{"formula": "tantalum carbide Ta3C", "sg": "C2/m", "case": "partner: MgO(001), face: (1 0 0)", "xc": "DFT-r2SCAN", "work of adhesion to MgO(001) by r2SCAN [J/m²]": 1.58}
{"formula": "vanadium boride V5B6", "sg": "Pmma", "xc": "DFT-r2SCAN", "work of adhesion to MgO(001) by r2SCAN [J/m²]": 2.46, "wetting ratio with MgO(001) by r2SCAN": 0.32}
{"formula": "intermetallic CoNi", "sg": "Pmma", "case": "partner: MgO(001), face: (0 1 0)", "xc": "DFT-r2SCAN", "work of adhesion to MgO(001) by r2SCAN [J/m²]": 1.60, "wetting ratio with MgO(001) by r2SCAN": 0.30}
{"formula": "intermetallic YZr8Al3", "sg": "P4/mmm", "case": "partner: MgO(001)", "xc": "DFT-r2SCAN", "work of adhesion to MgO(001) by r2SCAN [J/m²]": 1.71}